Computed values

crystal & symmetry & case & functional & total magnetic moment per atom [μB per atom] \\
\hline
Co4Al3Ge & Pmmm & -2% uniaxial strain along [001] & WC & 0.00 \\
Co5RuCu & I4mm & - & DFT-r2SCAN & 1.29 \\
Mg$_2$O$_8$V$_3$ & C2/m & biaxially strained by +3% in the (001) plane & GAM & 0.08 \\
Co$_3$Fe$_2$Mn$_5$ & P4/mmm & - & OFR2 & 1.81 \\